First-principles data

aqueous species WF4(OH)(H2O)⁻, octahedral, S = 1 by B3LYP-D4/C-PCM with 12 explicit outer waters -> ⟨d(W–F)⟩ 2.005 Å, average W–OH bond length 1.950 Å, mean W–O(water) bond distance 2.153 Å, no. of H-bonds donated to outer H₂O 3, number of solute–outer water hydrogen bonds with the solute as acceptor 7
the reaction Ru(CH2CHCHCH2)(PhEt)* → Ru(CH2CHCHCH2)* + PhEt* on Ru(0001) precovered with 0.6 PhEt per nm², 1.59 nm² cell, PhEt: ethylbenzene by harmonic transition-state theory on optB88-vdW//rev-vdW-DF2 (remark: the same calculation in rev-vdW-DF2 missed its lab check on clean surfaces' barriers; a bond is so stretched that an adsorbate may be little more than its pieces; may be too fast, as any rise to the separated fragments isn't counted) -> log₁₀ of the forward rate constant k_f (s⁻¹) at 200 °C 13.0, log₁₀ of the forward rate constant k_f (s⁻¹) at 300 °C 13.1, log₁₀ of the forward rate constant k_f (s⁻¹) at 400 °C 13.1
InAs (F-43m) with B on 1.56% of the In sites (2.8×10²⁰ cm⁻³), periodic array of neutral dopants, at the undoped r2SCAN+rVV10 lattice, no spin-orbit coupling by TASK on r²SCAN geometries (remark: not checked against measurements) -> ratio of doped to pristine conduction band velocity where E_F would lie with one electron per dopant, corrected for the array's zone folding 0.99, unfolded conduction band (CB) weight at the Fermi level for an electron density equal to the dopant density 92 %, B-derived fraction of the conduction band (CB) at the nominal Fermi level for one electron per impurity 2.5 %, replaced-atom character of the undoped conduction band at the energy corresponding to a filling of one electron per dopant 0.9 %
aqueous oxidation of the Si-B bond of SiF3-BH3⁻ (a cluster model of boron-doped silicon) by peracetic acid, extra explicit H2O: 3, etchant: 1 mol/L, reaction type: multistep oxidation by PBE0-D3(BJ)/SMD//B3LYP-D4 (remark: this method missed its lab check; in ωB97M-V/SMD it lies below a neighboring minimum, so is no barrier from that side) -> Gibbs free energy of the first transition state (Si-O bond formation and 2 H transfers) relative to the separated reactants at 25 °C 90.5 kJ mol⁻¹
amorphous In-Ga-Zn-O (In:Ga:Zn = 1:1:2), O atom (bonded to 2 In, 1 Ga and 1 Zn; to 1 In, 1 Ga and 1 Zn without the defect; 2.88 Å from the defect) at an O vacancy (charge 0; the missing O was bonded to 1 In, 1 Ga and 2 Zn; nearest metals Ga at 1.6 Å, In at 1.6 Å, Zn at 2.7 Å, Zn at 2.9 Å and Ga at 3.1 Å) by HSE06 on r²SCAN geometries (remark: such values missed their lab check; a learned potential made the glass) -> electric quadrupole coupling constant C_Q of the O-17 nucleus 1.93 MHz
rutile GeO2 [P42/mnm], Al on Ge's site next to Si on Ge's site, charge 0, spin 1/2, about Cs symmetry, nucleus: Si with 6 O at 1.75 to 1.94 Å, part of the defect, 1.94 Å from the atom with the most spin by DFT-HSE06 -> atomic spin population (Voronoi partitioning) -0.011 electrons, s-projected spin magnetization within the atom's PAW sphere -0.002 electrons, l = 1 component of the spin population in the atom's PAW sphere -0.005 electrons, d-orbital spin population in the atom's PAW sphere -0.003 electrons
W substituting for Ru at the coincidence interface of RuAl(110) with O-terminated α-quartz SiO2(0001), one solute atom per 1.26 nm², matched at 10:6 surface cells, rotated by 0°, SiO2 strained by 1.1% and -1% by DFT-r2SCAN (remark: not checked against measurements; an idealized interface, with no sites tried inside the SiO2; the partner has distorted; may not be fully relaxed; the host has moments that may be an artifact; the interface was relaxed in a higher electronic state) -> solute segregation energy to the energetically preferred site from a substitutional site in bulk RuAl (negative if bound) -2.56 eV
gaseous CrO(NMe2)2, name: bis(dimethylamido)oxochromium by ωB97M-V//ωB97X-D3(BJ) (remark: not checked against measurements) -> adiabatic EA 1.42 eV
tantalum hemicarbide [P-3m1], fluorine trapped by the tantalum vacancy, F coordinated by 3 Ta by DFT-r2SCAN -> energy quantum of the softest of the three localised fluorine vibrations with the host held fixed 42 meV, energy quantum of the second-highest of the three localised fluorine vibrations with the host held fixed 42 meV, ħω_max of the three F modes (fixed host) 44 meV
gas-phase reaction Zr(NMe2)3(O2CH) → Zr(NMe2)3 + O2CH by a collision-limit estimate on CCSD(T)//PBE0-D3(BJ) (remark: not checked against measurements; a large T1 diagnostic; the program warned about an electronic state) -> log10 of the upper limit to the high-pressure-limit rate constant (s⁻¹) at 200 °C -42.6, log10 of the upper limit to the high-pressure-limit rate constant (s⁻¹) at 300 °C -31.8, log10 of the upper limit to the high-pressure-limit rate constant (s⁻¹) at 400 °C -24.2
NbSi2 [P6222], Os on Nb's site, rich limits set by the pure elements or spontaneous vacancies, ignoring other compounds by DFT-r2SCAN (remark: not checked against measurements) -> dissolution energy of Os from bulk Os (Nb-rich) 1.31 eV, dissolution energy of Os from bulk Os (Si-rich) -0.30 eV
clean Mo(110) surface, O atom (bonded to C and Si, and to Mo of the surface; one of 3 alike) of intact adsorbed Si(nPr)(OMe)3, areal coverage of 0.65 per square nanometer by PBEsol ΔSCF on r²SCAN+rVV10 geometries (remark: not checked against measurements; at best metastable, as a reacted form is lower) -> core-level O 1s binding-energy shift (relative to O bonded to C and Si in gaseous Si(nPr)(OMe)3, after adding the adsorbate-free surface's work function) 0.34 eV